Relaxed structures from a DFT study of an ordered monolayer of the phosphonic acid C7H9O3P (R-PO(OH)2 → RPO3H* + ½ H2, R = benzyl) on bare Mo(110)

They can include metastable forms, forms that only their symmetry keeps from distorting, and reference structures, such as a clean host or a free molecule. Many lattices were held, and may come from another functional. Learned potentials proposed many of the starting structures, and made any amorphous part.

A slab (14 C, 16 H, 24 Mo, 6 O and 2 P atoms), relaxed in rev-vdW-DF2 with the first 12 atoms held:
62
Lattice="5.4456 7.7012 0 -3.6304 2.5671 0 0 0 36" pbc="T T F"
Mo -1.815 1.284 1
Mo 0.908 1.284 1
Mo 0 3.851 1
Mo 2.723 3.851 1
Mo 1.815 6.418 1
Mo 4.538 6.418 1
Mo 0 0 3.223
Mo -0.908 2.567 3.223
Mo 1.815 2.567 3.223
Mo 0.908 5.134 3.223
Mo 3.63 5.134 3.223
Mo 2.723 7.701 3.223
Mo 1.821 6.421 5.446
Mo 3.633 8.982 5.44
Mo 0.905 1.293 5.458
Mo 2.719 3.845 5.467
Mo 0.001 3.855 5.482
Mo 0.903 8.978 5.459
Mo -0.891 2.547 7.549
Mo 0.9 5.156 7.578
Mo 0.005 7.705 7.642
Mo 2.783 7.735 7.587
Mo 5.391 7.688 7.61
Mo 1.805 2.568 7.756
O 2.393 8.928 9.421
O 1.204 4.009 9.509
O -1.348 3.666 9.559
O 3.705 5.397 9.937
H 0.759 1.661 10.438
P -0.028 3.674 10.385
H 2.7 6.319 10.487
P 1.482 8.269 10.496
O 0.21 2.244 11.043
O 2.148 6.981 11.08
H -0.979 5.53 11.507
H 4.678 7.805 11.455
H 0.772 5.444 11.673
C -0.15 4.848 11.758
C 1.494 9.448 11.858
H 2.579 9.657 11.962
H -2.397 3.88 13.036
C -0.277 4.287 13.153
C 4.55 6.582 13.225
H 1.176 7.003 13.197
H -1.222 0.987 13.606
H 1.805 4.648 13.618
C -1.501 3.827 13.658
C 0.853 7.866 13.779
C 0.844 4.282 13.993
C 4.176 7.675 14.021
C -1.597 3.367 14.972
C 0.432 7.682 15.099
H -2.564 3.025 15.348
C 0.745 3.835 15.311
C 3.766 7.493 15.34
H 0.404 6.669 15.509
C -0.475 3.37 15.803
H 1.631 3.841 15.949
C 3.709 6.209 15.886
H 3.476 8.36 15.939
H -0.551 3.015 16.834
H 3.383 6.065 16.92

A slab (14 C, 16 H, 24 Mo, 6 O and 2 P atoms), relaxed in rev-vdW-DF2 with the first 12 atoms held:
62
Lattice="5.4456 7.7012 0 -3.6304 2.5671 0 0 0 36" pbc="T T F"
Mo -1.815 1.284 1
Mo 0.908 1.284 1
Mo 0 3.851 1
Mo 2.723 3.851 1
Mo 1.815 6.418 1
Mo 4.538 6.418 1
Mo 0 0 3.223
Mo -0.908 2.567 3.223
Mo 1.815 2.567 3.223
Mo 0.908 5.134 3.223
Mo 3.63 5.134 3.223
Mo 2.723 7.701 3.223
Mo -0.914 6.408 5.449
Mo 3.625 8.973 5.446
Mo 0.912 1.291 5.451
Mo 0.002 3.854 5.472
Mo 1.82 6.426 5.453
Mo 0.909 8.985 5.472
Mo -0.881 2.545 7.546
Mo 0.877 5.146 7.576
Mo 0.025 7.682 7.555
Mo 5.417 7.71 7.571
Mo 1.821 2.581 7.749
Mo 2.737 7.715 7.74
O -1.294 3.634 9.504
O 3.278 6.204 9.545
O 1.252 4.013 9.588
O 2.193 9.16 9.583
H 0.736 1.529 10.319
H 1.77 6.679 10.301
P -0.003 3.572 10.375
P 0.958 8.704 10.388
O 0.205 2.103 10.949
O 1.177 7.219 10.914
H -0.268 5.619 11.448
H 4.215 8.156 11.52
C -0.359 4.583 11.82
C 4.248 7.109 11.867
H -1.431 4.418 12.012
H 3.2 6.85 12.094
H 2.366 4.891 12.379
C 0.394 4.389 13.109
H 1.54 7.4 13.182
C 1.403 9.558 13.154
C 1.763 4.639 13.257
H -0.469 1.425 13.491
C 1.733 8.322 13.731
C -0.203 0.451 13.912
H -1.415 3.85 14.137
C -0.346 4.037 14.244
C 2.361 4.557 14.517
H -0.203 7.312 14.624
C 2.253 8.247 15.023
C -3.342 2.941 15.217
H 2.507 7.269 15.442
C 0.245 3.963 15.505
C 1.605 4.233 15.646
H 0.416 1.294 15.792
C 2.429 9.408 15.778
H -0.368 3.708 16.374
H 2.087 4.179 16.625
H 2.822 9.347 16.796

A slab (14 C, 16 H, 24 Mo, 6 O and 2 P atoms), relaxed in rev-vdW-DF2 with the first 12 atoms held:
62
Lattice="5.4456 7.7012 0 -3.6304 2.5671 0 0 0 36" pbc="T T F"
Mo -1.815 1.284 1
Mo 0.908 1.284 1
Mo 0 3.851 1
Mo 2.723 3.851 1
Mo 1.815 6.418 1
Mo 4.538 6.418 1
Mo 0 0 3.223
Mo -0.908 2.567 3.223
Mo 1.815 2.567 3.223
Mo 0.908 5.134 3.223
Mo 3.63 5.134 3.223
Mo 2.723 7.701 3.223
Mo 0.9 1.282 5.441
Mo -0.904 6.421 5.44
Mo 1.819 6.416 5.445
Mo -1.813 1.289 5.462
Mo -0.002 3.851 5.461
Mo 0.912 8.988 5.467
Mo -0.906 2.572 7.612
Mo 1.805 2.564 7.578
Mo 0.003 7.7 7.598
Mo 2.722 7.691 7.613
Mo 0.913 5.129 7.65
Mo 5.433 7.693 7.684
O -1.805 5.009 9.726
O 2.544 7.614 9.833
O 0.766 5.092 9.872
O 3.7 5.437 9.898
O 1.746 10.04 9.892
H 0.393 2.49 10.04
O -0.576 2.864 10.027
H 2.996 6.185 9.996
P -0.525 4.45 10.355
P 1.514 8.609 10.363
H -1.52 1.564 11.578
C -0.891 4.664 12.113
H 1.832 5.287 12.125
H -1.433 5.629 12.115
C 1.327 8.457 12.159
H -1.653 3.887 12.299
H 0.88 7.455 12.291
H 4.17 6.619 12.425
C -1.682 1.339 12.636
C 1.43 5.061 13.119
C 2.511 8.61 13.082
H 0.343 1.819 13.171
C 0.088 4.688 13.253
C -0.618 1.457 13.533
H 3.283 5.445 14.135
C 2.245 5.145 14.25
C 2.36 8.291 14.441
C -0.411 4.421 14.537
H -1.459 4.135 14.653
H 1.4 7.932 14.816
C -0.777 1.138 14.88
C 3.425 8.401 15.333
C 1.744 4.872 15.521
H 0.063 1.229 15.573
C 0.405 4.509 15.663
H 2.398 4.94 16.394
H 3.281 8.134 16.383
H -0.009 4.291 16.651

A slab (14 C, 16 H, 24 Mo, 6 O and 2 P atoms), relaxed in rev-vdW-DF2 with the first 12 atoms held:
62
Lattice="5.4456 7.7012 0 -3.6304 2.5671 0 0 0 36" pbc="T T F"
Mo -1.815 1.284 1
Mo 0.908 1.284 1
Mo 0 3.851 1
Mo 2.723 3.851 1
Mo 1.815 6.418 1
Mo 4.538 6.418 1
Mo 0 0 3.223
Mo -0.908 2.567 3.223
Mo 1.815 2.567 3.223
Mo 0.908 5.134 3.223
Mo 3.63 5.134 3.223
Mo 2.723 7.701 3.223
Mo -0.909 6.415 5.426
Mo 3.629 8.984 5.425
Mo 0.908 1.287 5.474
Mo 0.001 3.851 5.472
Mo 1.817 6.418 5.471
Mo 4.539 6.419 5.467
Mo 0.903 5.137 7.538
Mo 5.438 7.703 7.531
Mo 3.607 5.125 7.64
Mo -0.934 2.556 7.651
Mo -1.797 5.142 7.702
Mo 2.744 7.714 7.692
O -0.855 2.444 9.789
O 1.689 2.734 9.832
O 0.063 7.615 9.783
O 2.607 7.897 9.825
H 2.378 5.408 10.414
H -2.193 2.823 10.474
P 0.454 2.217 10.583
P 1.377 7.361 10.562
O 1.508 5.802 10.816
O -3.024 3.242 10.914
H 0.379 4.163 11.837
H 1.142 9.264 11.893
C 0.164 3.118 12.124
C 1.071 8.189 12.136
H -0.925 3.057 12.281
H 3.627 5.432 12.314
H -0.789 5.963 12.861
H 1.769 5.728 13.239
C 0.852 2.744 13.408
C 1.807 7.883 13.417
C -1.424 5.563 13.658
C 2.037 6.577 13.872
H 1.907 9.971 13.95
H -0.99 2.038 14.261
C 2.1 8.946 14.279
C 0.069 2.224 14.445
C -0.882 5.31 14.921
H 0.174 5.505 15.106
C 2.563 6.343 15.143
H 2.745 5.316 15.47
C 2.59 8.713 15.566
C 0.603 1.985 15.71
C -1.682 4.817 15.954
C 2.83 7.411 16.002
H 2.789 9.563 16.224
H -0.044 1.6 16.504
H -1.246 4.635 16.94
H 3.226 7.224 17.003

A slab (14 C, 16 H, 24 Mo, 6 O and 2 P atoms), relaxed in rev-vdW-DF2 with the first 12 atoms held:
62
Lattice="0 7.7012 0 -5.4456 0 0 0 0 36" pbc="T T F"
Mo -4.538 1.284 1
Mo -1.815 1.284 1
Mo -2.723 3.851 1
Mo 0 3.851 1
Mo -3.63 6.418 1
Mo -0.908 6.418 1
Mo -2.723 0 3.223
Mo 0 0 3.223
Mo -3.63 2.567 3.223
Mo -0.908 2.567 3.223
Mo -4.538 5.134 3.223
Mo -1.815 5.134 3.223
Mo -0.007 3.855 5.443
Mo -4.552 1.272 5.459
Mo -1.823 1.281 5.465
Mo -2.717 3.854 5.451
Mo -3.61 6.421 5.452
Mo -0.905 6.421 5.48
Mo -3.661 2.562 7.565
Mo -0.925 2.552 7.646
Mo -4.511 5.138 7.6
Mo -5.439 7.685 7.603
Mo -2.712 0.025 7.672
Mo -1.811 5.151 7.674
O -1.062 2.473 9.783
O -3.677 2.661 9.792
O -4.496 5.008 9.752
O -1.667 5.125 9.864
H -3.925 3.666 9.973
O -2.588 0.435 10.087
O -0.227 7.16 10.333
H -1.192 7.546 10.266
P -2.368 1.934 10.37
P -0.321 5.567 10.432
H -4.71 0.991 11.834
H -2.381 3.557 12
H -5.359 3.918 12.028
C -2.322 2.454 12.098
C -0.01 5.017 12.127
H -2.463 6.374 12.218
H -4.428 5.373 12.323
H -1.295 2.26 12.445
C -4.482 1.296 12.861
C -3.307 1.999 13.144
C -2.096 6.046 13.199
C -0.883 5.357 13.302
H -0.828 0.403 13.678
C -5.36 0.957 13.899
H -3.766 6.897 14.268
C -2.827 6.351 14.353
C -3.027 2.342 14.478
C -0.427 4.971 14.572
H -2.112 2.896 14.704
H -4.931 4.421 14.655
C -5.077 1.303 15.22
C -3.898 1.994 15.509
C -2.358 5.98 15.613
C -1.151 5.286 15.721
H -0.328 1.025 16.016
H -3.655 2.271 16.539
H -2.937 6.234 16.504
H -0.771 4.982 16.701

A slab (14 C, 16 H, 28 Mo, 6 O and 2 P atoms), relaxed in rev-vdW-DF2 with the first 14 atoms held:
66
Lattice="4.538 10.2683 0 -3.6304 2.5671 0 0 0 36" pbc="T T F"
Mo -1.815 1.284 1
Mo -2.723 3.851 1
Mo 0 3.851 1
Mo -0.908 6.418 1
Mo 1.815 6.418 1
Mo 0.908 8.985 1
Mo 3.63 8.985 1
Mo 0 0 3.223
Mo -0.908 2.567 3.223
Mo -1.815 5.134 3.223
Mo 0.908 5.134 3.223
Mo 0 7.701 3.223
Mo 2.723 7.701 3.223
Mo 1.815 10.268 3.223
Mo 1.821 6.42 5.442
Mo 0.896 8.976 5.428
Mo -1.819 1.287 5.475
Mo -2.717 3.841 5.47
Mo 0.017 3.858 5.451
Mo -0.908 6.404 5.475
Mo 3.622 8.998 5.471
Mo -0.901 2.562 7.542
Mo 0.009 7.729 7.563
Mo 2.69 7.726 7.559
Mo 1.783 10.24 7.594
Mo -1.774 5.116 7.68
Mo 0.958 5.149 7.654
Mo 4.504 10.254 7.773
O -0.598 1.43 9.463
O 1.394 11.405 9.484
O 0.912 5.284 9.836
O -1.63 5.019 9.953
P -1.876 1.418 10.343
H -1.416 7.528 10.417
H -1.983 3.644 10.57
P -0.372 5.613 10.622
O -0.499 7.176 10.761
O -2.034 2.768 11.121
H 2.869 9.471 11.102
H 0.344 9.342 11.291
C 2.804 10.44 11.628
H 3.768 10.607 12.136
H -0.132 3.839 12.174
C 0.431 9.876 12.241
C -0.105 4.935 12.282
H 0.939 5.192 12.53
C 1.641 10.489 12.581
H 2.028 6.912 12.823
C 2.974 7.375 13.112
H -2.269 3.64 13.342
C -1.02 5.4 13.387
H 0.031 7.266 13.694
C -2.077 4.596 13.835
C 1.742 11.17 13.8
C -0.78 6.619 14.037
H -1.85 1.382 14.067
C 3.079 8.047 14.331
C 0.656 11.229 14.675
C 0.767 2.43 14.918
H 2.217 8.111 15.001
C -1.572 7.024 15.112
H -0.04 1.782 15.27
C 1.015 3.644 15.561
H 2.257 5.415 15.599
H 0.75 11.762 15.625
H 0.391 3.962 16.4

A slab (14 C, 16 H, 28 Mo, 6 O and 2 P atoms), relaxed in rev-vdW-DF2 with the first 14 atoms held:
66
Lattice="4.538 10.2683 0 -3.6304 2.5671 0 0 0 36" pbc="T T F"
Mo -1.815 1.284 1
Mo -2.723 3.851 1
Mo 0 3.851 1
Mo -0.908 6.418 1
Mo 1.815 6.418 1
Mo 0.908 8.985 1
Mo 3.63 8.985 1
Mo 0 0 3.223
Mo -0.908 2.567 3.223
Mo -1.815 5.134 3.223
Mo 0.908 5.134 3.223
Mo 0 7.701 3.223
Mo 2.723 7.701 3.223
Mo 1.815 10.268 3.223
Mo -2.721 3.83 5.448
Mo 0.909 8.99 5.419
Mo -1.805 1.279 5.469
Mo 0.009 3.855 5.458
Mo -0.921 6.424 5.472
Mo 1.799 6.424 5.471
Mo 3.636 8.978 5.47
Mo -1.826 5.141 7.548
Mo 2.696 7.715 7.543
Mo -3.593 2.54 7.626
Mo 0 7.741 7.585
Mo 1.822 10.261 7.633
Mo -0.863 2.526 7.66
Mo 0.886 5.18 7.761
O -0.727 5.245 9.499
O -1.292 7.744 9.476
O -0.966 2.409 9.884
O 2.225 10.412 9.921
H 3.153 9.982 10.028
O 1.033 12.595 10.019
P -1.182 6.46 10.344
P -2.194 1.682 10.448
H 0.322 3.201 10.566
H 0.084 9.395 10.873
O 1.094 3.602 11.091
H 0.971 6.906 11.107
C 0.016 6.78 11.648
C -0.224 9.279 11.917
H -1.875 4.111 11.976
H 3.158 8.829 12.23
C 2.569 11.638 12.224
H -0.901 1.084 12.301
H 0.108 5.867 12.26
H 1.981 10.73 12.433
C -0.307 7.996 12.478
C 3.093 7.836 12.683
C -2.187 3.786 12.971
C -2.297 2.422 13.246
H 1.132 3.228 13.676
C -0.684 7.87 13.82
C -2.522 4.737 13.938
C 2.698 7.702 14.015
H -0.706 6.879 14.28
C -2.712 2.021 14.523
C 2.631 6.429 14.584
H 2.441 8.586 14.603
H 1.74 11.223 14.748
C 0.7 1.764 15.209
C -3.015 2.967 15.502
H 2.332 6.309 15.629
H 0.423 2.508 15.959
H -3.336 2.638 16.493

A slab (14 C, 16 H, 28 Mo, 6 O and 2 P atoms), relaxed in rev-vdW-DF2 with the first 14 atoms held:
66
Lattice="4.538 10.2683 0 -3.6304 2.5671 0 0 0 36" pbc="T T F"
Mo -1.815 1.284 1
Mo -2.723 3.851 1
Mo 0 3.851 1
Mo -0.908 6.418 1
Mo 1.815 6.418 1
Mo 0.908 8.985 1
Mo 3.63 8.985 1
Mo 0 0 3.223
Mo -0.908 2.567 3.223
Mo -1.815 5.134 3.223
Mo 0.908 5.134 3.223
Mo 0 7.701 3.223
Mo 2.723 7.701 3.223
Mo 1.815 10.268 3.223
Mo -0.909 6.411 5.427
Mo 3.626 8.984 5.446
Mo -1.818 1.287 5.45
Mo -2.724 3.852 5.465
Mo 0.005 3.857 5.464
Mo 1.813 6.41 5.473
Mo 0.907 8.981 5.468
Mo 0.911 5.142 7.543
Mo -0.008 0.024 7.649
Mo -0.904 2.578 7.616
Mo -1.808 5.163 7.638
Mo 2.74 7.708 7.621
Mo 1.814 10.263 7.6
Mo 0.001 7.669 7.706
O -3.554 2.631 9.817
O -0.98 2.714 9.803
O 0.118 7.898 9.825
O 2.941 7.76 9.869
O 1.775 9.963 9.944
H 2.508 9.256 10.051
H 0.462 2.646 10.169
O -2.205 4.842 10.197
P -2.289 3.243 10.402
P 0.341 9.311 10.353
H 1.696 5.501 11.2
H -2.105 1.769 12.177
C -2.174 2.871 12.163
C 1.631 5.84 12.239
C 0.423 9.203 12.153
H -0.436 5.294 12.393
H 1.096 8.348 12.354
H -1.181 3.239 12.468
H 0.941 10.1 12.527
C 0.425 5.701 12.929
C 2.734 6.442 12.86
H 3.676 9.316 12.895
C -3.212 3.338 13.146
C 3.853 10.235 13.461
H -2.2 5.185 13.614
C 0.597 1.96 13.865
C 2.606 6.878 14.188
C 0.311 6.125 14.254
C 2.99 10.578 14.504
H -0.172 9.924 14.68
H 2.154 9.917 14.749
H -0.636 6.034 14.791
C -0.27 2.314 14.9
C 1.41 6.713 14.885
C -1.34 1.481 15.235
H -0.11 3.25 15.443
H 1.329 7.061 15.918
H -2.018 1.754 16.047

A slab (14 C, 16 H, 28 Mo, 6 O and 2 P atoms), relaxed in rev-vdW-DF2 with the first 14 atoms held:
66
Lattice="4.538 10.2683 0 -3.6304 2.5671 0 0 0 36" pbc="T T F"
Mo -1.815 1.284 1
Mo -2.723 3.851 1
Mo 0 3.851 1
Mo -0.908 6.418 1
Mo 1.815 6.418 1
Mo 0.908 8.985 1
Mo 3.63 8.985 1
Mo 0 0 3.223
Mo -0.908 2.567 3.223
Mo -1.815 5.134 3.223
Mo 0.908 5.134 3.223
Mo 0 7.701 3.223
Mo 2.723 7.701 3.223
Mo 1.815 10.268 3.223
Mo 0.015 3.858 5.432
Mo -0.909 6.413 5.445
Mo -1.809 1.278 5.472
Mo -2.712 3.835 5.469
Mo 1.812 6.433 5.479
Mo 0.885 8.979 5.452
Mo 3.621 8.996 5.463
Mo 1.811 10.266 7.538
Mo -0.86 2.591 7.592
Mo -1.777 5.111 7.567
Mo 0.885 5.118 7.561
Mo -0.037 7.686 7.682
Mo 2.65 7.747 7.678
Mo -3.585 2.576 7.76
O 1.539 11.415 9.443
O -0.451 1.364 9.474
O 2.729 7.709 9.914
O -0.279 7.798 9.865
P 2.812 11.378 10.328
H 0.49 6.651 10.493
P 2.648 6.358 10.65
H 2.873 9.14 10.585
O 1.139 5.957 10.893
H -1.872 3.339 10.991
H 0.683 3.418 11.088
O 2.896 10.022 11.116
C -1.807 2.401 11.571
H -2.756 2.292 12.121
C 0.605 2.954 12.076
H 0.813 9.445 12.103
C -0.174 8.98 12.272
C -0.611 2.391 12.486
H 0.024 7.924 12.528
H -0.959 5.888 12.586
C -1.917 5.484 12.924
C 2.725 7.075 13.413
H 0.33 11.415 13.415
H 1.345 5.434 13.693
C -0.701 1.801 13.752
C 3.137 8.32 13.904
H -1.655 1.373 14.072
C 1.667 6.414 14.057
C -2.014 4.897 14.188
C 0.405 1.774 14.603
H -1.139 4.849 14.841
C 2.513 8.888 15.017
C 1.04 6.987 15.164
H 2.857 9.852 15.398
H 0.324 1.313 15.592
H 0.216 6.465 15.656
C 1.461 8.227 15.65
H 0.965 8.678 16.513

A slab (7 C, 8 H, 16 Mo, 3 O and 1 P atoms), relaxed in rev-vdW-DF2 with the first 8 atoms held:
35
Lattice="-5.4456 0 0 -0.9076 -5.1342 0 0 0 36" pbc="T T F"
Mo -5.446 -3.851 1
Mo -2.723 -3.851 1
Mo -3.63 -1.284 1
Mo -0.908 -1.284 1
Mo -4.538 -2.567 3.223
Mo -1.815 -2.567 3.223
Mo -2.723 0 3.223
Mo 0 0 3.223
Mo -5.453 -3.84 5.443
Mo -2.733 -3.852 5.462
Mo -3.627 -1.28 5.467
Mo -0.887 -1.296 5.47
Mo -3.679 -5.108 7.553
Mo -1.811 -2.553 7.603
Mo -0.021 -0.021 7.639
Mo -4.482 -2.592 7.694
O -4.533 -2.387 9.849
O -0.503 -0.189 9.853
O -1.627 -2.493 9.998
H -1.507 -3.482 10.131
P -0.288 -1.618 10.377
H -3.425 -0.382 11.019
H -2.771 -3.943 12.091
C -3.593 -0.095 12.062
C -5.687 -1.579 12.18
H -5.457 -2.609 12.509
H -1.26 -1.345 12.534
C -3.605 -4.345 12.673
C -4.691 -0.602 12.774
C -3.781 -3.961 14.003
C -4.868 -0.196 14.107
H -3.081 -3.264 14.472
C -4.874 -4.456 14.719
H -0.282 -0.571 14.669
H -5.035 -4.153 15.757

A slab (7 C, 8 H, 16 Mo, 3 O and 1 P atoms), relaxed in rev-vdW-DF2 with the first 8 atoms held:
35
Lattice="3.6304 5.1342 0 -3.6304 2.5671 0 0 0 36" pbc="T T F"
Mo -1.815 1.284 1
Mo 0.908 1.284 1
Mo 0 3.851 1
Mo 2.723 3.851 1
Mo 0 0 3.223
Mo -0.908 2.567 3.223
Mo 1.815 2.567 3.223
Mo 0.908 5.134 3.223
Mo 0.001 3.849 5.419
Mo 0.909 1.29 5.459
Mo -0.909 6.414 5.469
Mo 1.811 6.415 5.471
Mo 1.821 2.576 7.528
Mo 0 0.014 7.609
Mo -0.904 2.579 7.63
Mo 0.894 5.105 7.715
O -3.497 2.638 9.824
O -1.032 2.237 9.931
O 0.931 5.343 9.903
H -0.345 1.472 10.036
P 1.15 6.773 10.375
H -1.633 4.206 11.088
H 1.632 3.861 12.044
C -2.107 4.283 12.071
C -2.426 1.734 12.179
H -1.469 1.268 12.483
C 1.352 2.983 12.634
H 0.399 6.225 12.572
C -2.538 3.134 12.755
C 0.796 3.124 13.906
C -3.1 3.289 14.032
H 0.649 4.117 14.339
C 0.396 1.986 14.61
H 0.188 7.537 14.576
H -0.049 2.083 15.603

A slab (7 C, 8 H, 16 Mo, 3 O and 1 P atoms), relaxed in rev-vdW-DF2 with the first 8 atoms held:
35
Lattice="-5.4456 0 0 -0.9076 -5.1342 0 0 0 36" pbc="T T F"
Mo -5.446 -3.851 1
Mo -2.723 -3.851 1
Mo -3.63 -1.284 1
Mo -0.908 -1.284 1
Mo -4.538 -2.567 3.223
Mo -1.815 -2.567 3.223
Mo -2.723 0 3.223
Mo 0 0 3.223
Mo -0.903 -1.296 5.437
Mo -2.722 -3.854 5.47
Mo -5.465 -3.841 5.468
Mo -3.624 -1.281 5.461
Mo -2.675 -0.023 7.546
Mo -4.545 -2.559 7.601
Mo -6.337 -5.119 7.659
Mo -1.85 -2.543 7.689
O -5.918 -4.987 9.801
O -1.744 -2.723 9.911
O -4.663 -2.714 9.975
H -3.759 -3.053 10.212
P -6.006 -3.576 10.373
H -1.401 -0.427 11.077
C -1.594 -0.192 12.128
C -5.991 -3.655 12.175
H -3.225 -1.594 12.233
H -5.042 -4.145 12.462
H -0.498 -2.616 12.545
C -1.712 -4.386 12.811
C -2.622 -0.872 12.792
C -2.88 -0.628 14.141
C -1.991 -4.139 14.165
H -1.394 -3.398 14.706
H -3.686 -1.161 14.654
C -3.016 -4.819 14.826
H -3.212 -4.61 15.88
